Computed values

When BaLaAuSe3 (space group P21/m) is calculated with r2SCAN+rVV10, the DOS-weighted average of E − E_VBM over occupied Au 5d states is -3.68 eV, the selenium 4p occupation number per atom is 4.9 and the DOS-weighted average of E − E_VBM over occupied Se 4p states is -2.40 eV.
When tetragonal Ag2BeSnSe4 (space group I-42m, tetragonal) is calculated with r2SCAN+rVV10, the DOS-weighted average of E − E_VBM over occupied Se 4p states is -3.24 eV.
We ran r2SCAN+rVV10 on tetragonal Ga2TeS4 (space group I4/m, tetragonal) and found that its DOS-weighted average of E − E_VBM over occupied Te 5p states is -2.42 eV, its sulfur 3p occupation number per atom is 4.5 and its DOS-weighted average of E − E_VBM over occupied S 3p states is -3.06 eV.
We ran r2SCAN on LuAgSe2 (space group P-3m1) and found that its DOS-weighted average of E − E_VBM over occupied Se 4p states is -2.73 eV.
When orthorhombic CsCuCm2S4 (space group Cmcm, orthorhombic) is calculated with r2SCAN+rVV10, the centre of the filled Cm 5f band with respect to the valence band maximum is -2.89 eV, the sulfur 3p occupation number per atom is 4.8 and the DOS-weighted average of E − E_VBM over occupied S 3p states is -2.84 eV.
When trigonal Bi3PoCl7 (space group P3m1, trigonal) is calculated with r2SCAN+rVV10, the DOS-weighted average of E − E_VBM over occupied Cl 3p states is -2.45 eV.
We ran r2SCAN+rVV10 on BaAsSe3 (space group P21/c) and found that its DOS-weighted average of E − E_VBM over occupied Se 4p states is -1.64 eV.
When triclinic CuGaI3Cl (space group P1, triclinic) is calculated with r2SCAN+rVV10, the DOS-weighted average of E − E_VBM over occupied I 5p states is -2.52 eV, the chlorine 3p occupation number per atom is 5.4 and the DOS-weighted average of E − E_VBM over occupied Cl 3p states is -3.81 eV.